Computed values

transition-state theory on optB88-vdW//r2SCAN+rVV10 run on amorphous HfO2 with 6.7 OH per 100 Å² of surface, trichloro(cyclopentadienyl)hafnium adsorbed on a full inhibitor layer of acetylacetone (enol) (bound by Hacac + OH* → C5H7O2* + H2O; 3.3 per nm²), less one molecule per cell,, 1.19 nm² cell (remark: not checked against measurements; one patch of a glass that a learned potential made; with estimated vibrations) finished: log10 of the rate coefficient for molecular desorption in s⁻¹ at 150 °C = 11.0, log10 of the rate coefficient for molecular desorption in s⁻¹ at 250 °C = 12.3